Task: estimate the DFT (PBEsol) result for a zirconium-on-titanium substitution (Zr_Ti) in intermetallic TiNb6Ga in #38 (substituted fraction x = 1/4).
Answer: substitutional energy 0.17 eV

Task: estimate the hybrid DFT (HSE06) result for the (001) surface of ZrVGe in I4/mmm (7.2 Å film).
Answer: electronic density of states near the Fermi level (within about 0.2 eV) 0.645 states/eV per atom

Q: What does DFT (PBEsol) give for Ca5Ga in P4/mmm?
A: The length of lattice vector a is 3.736 Å, the unit-cell edge length c is 14.91 Å, the density is 2.155 g cm⁻³, the average distance from each atom to its closest neighbor is 3.448 Å and the shortest interatomic distance is 3.160 Å.

Q: What does r²SCAN+SOC give for the (010) surface of HgZnSeTe in Pmn21 (8.7 Å film)?
A: The IP is 5.20 eV.

Q: What does r²SCAN+SOC give for intermetallic La2AuGa7 in #115?
A: The electronic density of states near the Fermi level (within about 0.4 eV) is 0.270 states/eV per atom.

Q: What does r²SCAN+SOC give for the (001) facet of calcium lanthanum selenide CaLaSe2 in #141 (11.9 Å thick film) (remark: doubtful)?
A: The work function is 2.15 eV.

Task: estimate the DFT (LDA) result for AcScTeO6 in #149.
Answer: harmonic mean of the directional hole effective masses 1.527 m_0

Task: estimate the hybrid DFT (HSE06) result for neutral interstitial carbon (C_i) in Si3C2Ge in #115 (calculated in a cell of 48 atoms).
Answer: electronic density of states near the Fermi level (within about 0.4 eV) 0.133 states/eV per atom

Task: estimate the PBEsol+DMFT result for Ti5VSn2O2 in Amm2.
Answer: largest paramagnetic-state d-shell local moment at long times 0.510 μ_B, maximum short-time (τ = 0) d-shell moment 1.977 μ_B and mass enhancement m*/m 1.352

Task: estimate the r²SCAN+D3(BJ)-ATM result for the (11-20) facet of francium osmium fluoride FrOsF6 in #148 (8.1 Å thick film).
Answer: theoretical band gap 2.18 eV

Q: What does GLLB-SC give for Mg4SeTe3 in Amm2?
A: The harmonic mean of the directional hole effective masses is 0.518 m_0.

Q: What does r²SCAN+rVV10 give for Ni substituting for Pt (next to 8 Pt and 4 V) in TiVPt6 in P4/mmm (1 in 24)?
A: The electronic density of states near the Fermi level (within about 0.4 eV) is 0.659 states/eV per atom, the electron spin polarization in an energy window around EF is 50.08 %, the total spin moment ms of the cell is 5.733 μ_B and the maximum atom-resolved spin moment is 1.772 μ_B.